PBEsol ΔSCF on r²SCAN+rVV10 geometries predicts that a surface Cu atom (bonded to 9 Cu, and to Cl of the adsorbate; level with the adsorbate-free surface's top heavy atom; one of 3 alike) beside reacted SiMe2Cl2 (split into C2H6ClSi (on Cu) and Cl (on Cu)) on clean Cu(111) (adsorbed at a surface density of 1.14 × 10¹⁴ per cm²) (remark: its lab check passed, but had no case like this; other products may be lower) has a Cu 2p3/2 binding energy (referenced to the Fermi level, calibrated to one measured line) of 932.60 eV and an E_B(Cu 2p3/2) − E_B(substrate Cu 2p3/2) of -0.21 eV.